DFT results

Mg5Rh6Cu in C2/m, Au at the Rh position (next to 2 Cu, 6 Mg and 6 Rh), 1 in 12
functional: HSE06
density of states within about 0.4 eV of the Fermi energy: 0.424 states/eV per atom

Zr2Ti2VC5 in R-3m
functional: LAK
density of states within about 0.4 eV of the Fermi energy: 0.230 states/eV per atom